Computed values

bare Mo(110), reaction Al(iBu)3 → Al(iBu)2* + iBu* (Al(iBu)3 = triisobutylaluminium), 1.54 nm² cell
functional: r2SCAN+rVV10
Al-C distance at the transition state (a bond that the reaction breaks): 2.38 Å
lower bound on the transition state's imaginary frequency: 58 cm-1